- Y$_2$Sc$_2$CAs$_2$ (I4/mmm): OFR2 calculated energy band gap 0.00 eV
- Si$_6$C$_3$SnGe$_2$ (Fmm2): DFT-r2SCAN average bond length from Ge to its 2 closest atoms 2.037 Å
- SrAuCuGe2 (I-4m2): rMS-RPBEl electronic density of states near the Fermi level (within about 0.2 eV) 0.314 states/eV per atom
- Ba$_3$Hf$_2$S$_7$ (I4/mmm): DFT-PBEsol lowest optical-branch frequency at the BZ center (negative for an imaginary mode) 31.87 cm⁻¹